{"compound": "layered hexagonal (held flat) Al0.75Sc0.25N with Ca on 8.33% of the cation sites and Ti on 8.33% of the cation sites", "system": "stress-free, one quasi-random Al28Sc12Ti4Ca4N48 cell", "method": "LDA", "remark": "not checked against measurements", "energy relative to the wurtzite phase [meV per formula unit]": 35.8}
{"compound": "beta-gallia", "system": "Ge_Ga–N_O, global-minimum configuration found for each charge state", "method": "HSE06", "remark": "not checked against measurements", "relaxation volume (charge 0) [Å³]": 0.9, "slope of the formation energy with tensile biaxial strain in the (001) plane (charge 0) [meV/%]": -26, "slope of the formation energy with tensile strain under uniaxial stress along [100] (charge 0) [meV/%]": -26}
{"compound": "O adsorbed on clean Ag(111), coverage 20.8 nm⁻²", "system": "surface unit cell of 0.86 nm²", "method": "r²SCAN+rVV10", "remark": "a rebuilt layer, which a real surface needn't reach; the slab may be too thin", "mean Bader charge before the modification (surface Ag bonded to 2 O of the added atoms) [e]": 0.01, "mean Bader charge after the modification (surface Ag bonded to 2 O of the added atoms) [e]": 0.44, "mean length of the intact back bonds to Ag before the modification (surface Ag bonded to 2 O of the added atoms) [Å]": 2.880, "mean length of the intact back bonds to Ag after the modification (surface Ag bonded to 2 O of the added atoms) [Å]": 3.074}
{"compound": "solid B3S3Br3 (SMILES BrB1SB(Br)SB(Br)S1)", "system": "molecular crystal, space group P21/c, 4 formula units per primitive cell", "method": "PBE0-D4//rev-vdW-DF2", "remark": "the same calculation in rev-vdW-DF2 missed its lab check on differences between like compounds", "static sublimation energy (no vibrations) [kJ/mol]": 102.4, "sublimation enthalpy at 298 K [kJ/mol]": 97.8, "D4 dispersion part of the static sublimation energy [kJ/mol]": 117.5}
{"compound": "wurtzite AlN", "space_group": "P63mc", "system": "Mo on Al's site, charge +2, spin 1/2, about Cs symmetry, nucleus: Al with 4 N at 1.86 to 1.94 Å, 3.21 Å from the atom with the most spin, mean of 2 alike", "method": "PBEsol on HSE06 geometries", "quadrupole coupling eQVzz/h of ²⁷Al [MHz]": 6.68, "net spin on the atom (in its Voronoi cell) [electrons]": 0.010}
{"compound": "diamond-cubic Ge", "space_group": "Fd-3m", "system": "N on Ge's site next to interstitial O, net spin 1 μB at charge 0 and 0 μB at charge -1", "method": "HSE06", "mass-weighted displacement ΔQ between the charge states (0/-1) [amu^½ Å]": 3.86, "largest displacement of an atom between the charge states (0/-1) [Å]": 0.35}
{"compound": "alpha-cristobalite SiO2 (101) surface carrying 4.9 × 10¹⁴ single silanols/cm²", "system": "band of the O-H stretch of OH bonded to Al (2 modes per cell) at the reacting site before the step Al-O-H* + HfCl4 → Al-O-HfCl3* + HCl (earlier: AlMe3 monomer binds at O-H and loses Me as CH4, then H2O replaces the grafted group's Me with OH, releasing CH4 (twice)), 1.6 nm² supercell", "method": "r²SCAN+rVV10", "mean length of the stretching bonds [Å]": 0.956, "Cartesian force constant between the bond's two atoms (along the bond) [eV/Å²]": 52.0}
{"compound": "regular Ge-Ge bond near the GeO2/Ge(001) interface", "system": "1.1 Å into the Ge from interface 1, total charge 0, reaction: Ge-Ge + HCl → Ge-Cl + H-Ge", "method": "r²SCAN+rVV10", "remark": "one path at one site in one model; may include a change elsewhere in the stack; an end point may not be fully relaxed; the path dips below its end; not checked against measurements", "energy of the final state relative to the neutral site alone and HCl in the gas [eV]": 1.50}
{"compound": "interstitial-type O defect near the boundary of non-crystalline Al2O3 on non-crystalline In3GaZn2O8", "system": "2.4 Å into amorphous In3GaZn2O8 from interface 1, bonded to 2 Ga + 1 O at charge +2 and to 2 Ga + 1 Zn at charge -2", "method": "HISS", "remark": "one site in one model; a metastable level in HSE06; not converged with the cell's size; its depth differs with its charge; the same calculation in HSE06 missed its lab check", "transition level above valence band of amorphous In3GaZn2O8 (-1/-2) [eV]": 1.29}
{"compound": "gaseous SnH3(NiPr2)", "system": "name: (diisopropylamido)trihydridotin", "method": "G0W0@ωB97X-D3(BJ)//ωB97X-D3(BJ)", "remark": "not checked against measurements", "binding energy of occupied level 20 (counted from the highest, with levels of like energy grouped) [eV]": 24.9, "binding energy of occupied level 21 (counted from the highest, with levels of like energy grouped) [eV]": 27.3}
{"compound": "amorphous Mo45Si30C25", "system": "melt-quenched", "method": "PBEsol", "remark": "some light atoms bonded to each other; a learned potential made the glass", "shortest distance from C to the nearest C [Å]": 1.40, "shortest distance from C to the nearest Si [Å]": 1.85, "shortest distance from C to the nearest Mo [Å]": 1.98, "shortest distance from Si to the nearest Si [Å]": 2.30, "shortest distance from Si to the nearest Mo [Å]": 2.37, "shortest distance from Mo to the nearest Mo [Å]": 2.49}
{"compound": "SiO2 on the polar planes of GaN", "system": "N atom (bonded to 1 Si at 1.89 Å and 3 Ga at 1.95 to 2.00 Å; bonded to the added Si; 1.3 Å into the GaN from the interface at the Ga face (0001) of GaN) at a Ga dangling bond (backed by three N) with Si in place of the Ga (charge 0; 0.6 Å into the GaN from the interface at the Ga face (0001) of GaN) in a stack", "method": "PBEsol ΔSCF on HSE06 geometries", "remark": "atoms' shifts narrowly missed their lab check; one small model of the interface", "core-level N 1s binding-energy shift (relative to the mean line inside the GaN without the defect) [eV]": -0.23, "initial-state part of the N 1s shift (relative to the mean line inside the GaN without the defect) [eV]": -0.19, "final-state (screening) part of the N 1s shift (relative to the mean line inside the GaN without the defect) [eV]": -0.04}
{"compound": "α-aluminium oxide", "space_group": "R-3c", "system": "C_O–Ga_Al, 0 charge state, S = 1, near-C1 symmetry", "method": "DD-PBE0 on HSE06 geometries", "remark": "such values missed their lab check; not corrected for spin contamination; values under 150 MHz may be the supercell's", "zero-field splitting D (spin-spin part only) [MHz]": 21545, "size of the zero-field splitting E (spin-spin part only) [MHz]": 147}
{"compound": "single S atom on free-standing 1L h-BN with a 5-7-7-5 Stone–Wales defect", "system": "the relaxed defect's faces differ, one named the top side", "method": "rev-vdW-DF2 on r²SCAN+rVV10 geometries", "remark": "r2SCAN+rVV10 missed the one such barrier measured; bonds of the sheet break open; new bonds form within the sheet; leaves out a step that changes one of the sheet's bonds; the atom heals the defect; partly strain, at r2SCAN+rVV10's lattice constant", "energy relative to the free atom (at the transition state for passing through) [eV]": -1.82, "energy relative to an adatom on the pristine sheet (at the transition state for passing through) [eV]": -0.84}
{"compound": "Ru(0001)-(2×2)-O (hcp hollow, 1/4 ML)", "system": "band of the antisymmetric C-H stretch of CH3 bonded to N (the highest in wavenumber of 3 such; 9 modes per cell) at the reacting site after the step Hf(NMe2)4 → Hf(NMe2)3* + NMe2*, 1.0 nm² supercell", "method": "PBEsol", "remark": "the product may have lower forms", "mean length of the stretching bonds [Å]": 1.105}
{"compound": "(CH3)3CNH2* → CH3C(CH2)(CH3)NH2* + H* on Co(0001)", "method": "r²SCAN+rVV10//rev-vdW-DF2", "remark": "not checked against measurements", "reaction energy (each species adsorbed separately) [eV]": 0.05}
{"compound": "an extra Fe atom in organosilicate glass (SiCOH) with one methyl group to each Si", "system": "charge +1, mean over cells", "method": "DD-PBE0 on r²SCAN geometries", "remark": "not checked against measurements; the glass is a bond-switching model", "barrier to migrate 10 Å from its lowest site [eV]": 0.95}
{"compound": "amorphous In-Ga oxide (In:Ga = 2:1)", "system": "O atom (bonded to 1 In and 2 Ga; 2.51 Å from the defect) at an O vacancy (charge +2; the missing O was bonded to 3 In and 1 Ga; nearest metals In at 2.3 Å, Ga at 2.4 Å, In at 2.5 Å, In at 3.2 Å and Ga at 3.5 Å)", "method": "r²SCAN", "remark": "such values missed their lab check; a learned potential made the glass", "quadrupole coupling C_Q of ¹⁷O [MHz]": 5.15, "field-gradient asymmetry η": 0.88}
{"compound": "gas-phase reaction Ru(tmm)(CO)2 + C6H5OH → RuH(OC6H5)(tmm)(CO)2", "system": "second reactant: a molecular model of a phenolic hydroxyl; surface modeled: an oxidised carbon mask, or a resist; tmm: trimethylenemethane", "method": "ωB97M-V//ωB97X-D3(BJ)", "Eckart tunneling factor at the highest transition state (100 °C, singlet path)": 1, "Eckart tunneling factor at the highest transition state (200 °C, singlet path)": 1, "Eckart tunneling factor at the highest transition state (300 °C, singlet path)": 1, "Eckart tunneling factor at the highest transition state (400 °C, singlet path)": 1}
{"compound": "gallium monoarsenide (GaAs)", "system": "Pt_Ga, charge +1, spin 1, about Cs symmetry, nucleus: As with 1 Pt at 2.43 Å and 3 Ga at 2.46 to 2.50 Å, 2.43 Å from the atom with the most spin, mean of 2 alike", "method": "HSE06", "remark": "the ground state is unsure; sensitive to the k-mesh; the isotropic part lacks core polarization; in a test radical the isotropic part was over 25% off the all-electron value", "principal ⁷⁵As hyperfine value (smallest in size) [MHz]": 14.2, "principal ⁷⁵As hyperfine value (middle in size) [MHz]": 25.3, "principal ⁷⁵As hyperfine value (largest in size) [MHz]": 107}
{"compound": "C on Si's site with added H near the interface of nitrided SiO2 on the polar faces of 4H-SiC", "system": "3.2 Å into the 4H-SiC from interface 1, the Si face, (0001), of 4H-SiC against nitrided SiO2", "method": "HSE06", "remark": "one site in one model; not checked against measurements", "binding energy (positive if bound) relative to interstitial H 4.9 Å into the 4H-SiC (Fermi level at the CBM of 4H-SiC) [eV]": 2.28}
{"compound": "Ti", "space_group": "P63/mmc", "system": "free-standing 0.7 nm thick (0001) film, 3 atomic layers", "method": "RPBE on rescaled r²SCAN geometries", "remark": "functionals differ widely on its moments", "density of states at the Fermi level [states/(eV atom)]": 1.63}
{"compound": "C", "space_group": "Fd-3m", "system": "Mg on C's site next to S on C's site, charge -1, spin 1/2, about Cs symmetry, nucleus: C with 3 C at 1.50 to 1.52 Å and 1 S at 1.84 Å, 1.84 Å from the atom with the most spin", "method": "HSE06", "remark": "this charge is never the stable one; probably depends on the cell's size", "principal ¹³C hyperfine value (smallest in size) [MHz]": 173, "principal ¹³C hyperfine value (middle in size) [MHz]": 174, "principal ¹³C hyperfine value (largest in size) [MHz]": 227, "core-polarization part of the isotropic ¹³C hyperfine coupling [MHz]": -18.7}
{"compound": "bond scission in SiHCl3* giving SiCl3* + H* on Si-terminated tetragonal WSi2(112) after adsorption of an additional 14.5 Si atoms nm⁻²", "system": "1.24 nm² surface supercell", "method": "RPBE//rev-vdW-DF2", "remark": "the search may have missed a lower arrangement of the layer", "energy of the transition state relative to the gas-phase reactant [eV]": 0.83, "energy of the transition state less that on the clean surface, both relative to the gas [eV]": -0.04}